Computed values

[DFT (PBEsol)] Zr2TiGa2 (P4/mbm, no. 127): transverse speed of sound in a polycrystal = 3.416 km/s, elastic Debye temperature = 427.2 K
[MACE-MPA-0 (machine-learned potential)] Hg4Mg6S2TeSe7 (Pm, no. 6): transverse speed of sound in a polycrystal = 1.772 km/s, elastic Debye temperature = 193.9 K
[PET-OMat-S (machine-learned potential)] Hf6InGaN (F-43m): transverse speed of sound in a polycrystal = 1.825 km/s, elastic Debye temperature = 228.8 K
[PET-OMat-S (machine-learned potential)] AlGa3N2PSb (Imm2, no. 44): transverse speed of sound in a polycrystal = 3.094 km/s, elastic Debye temperature = 394.9 K
[SevenNet-l3i5 (machine-learned potential)] Pd4Co3NiGe4 (I-42m, no. 121): transverse speed of sound in a polycrystal = 1.877 km/s, elastic Debye temperature = 262.6 K
[MACE-MPA-0 (machine-learned potential)] Mg2Cd4S4TeSe (Cm, no. 8): transverse speed of sound in a polycrystal = 1.852 km/s, elastic Debye temperature = 205.5 K
[MACE-MPA-0 (machine-learned potential)] MnPd3Au2Ni6 (Pmm2): transverse speed of sound in a polycrystal = 1.758 km/s, elastic Debye temperature = 247.8 K
[DFT (PBEsol)] TaIr2RuSi2 (I4mm): transverse speed of sound in a polycrystal = 3.092 km/s, elastic Debye temperature = 430.6 K
[MACE-MPA-0 (machine-learned potential)] HfZrTaWSi2 (Pmn21): transverse speed of sound in a polycrystal = 3.100 km/s, elastic Debye temperature = 398.1 K
[MACE-MPA-0 (machine-learned potential)] LiCd2GaSe3S (Cm, no. 8): transverse speed of sound in a polycrystal = 1.890 km/s, elastic Debye temperature = 212.1 K
[DFT-LDA] AlGaTeSe4 (I-4, no. 82): transverse speed of sound in a polycrystal = 2.146 km/s, elastic Debye temperature = 243.4 K
[PET-OMat-S (machine-learned potential)] MgZn3C4N8 (C2, no. 5): transverse speed of sound in a polycrystal = 2.665 km/s, elastic Debye temperature = 372.6 K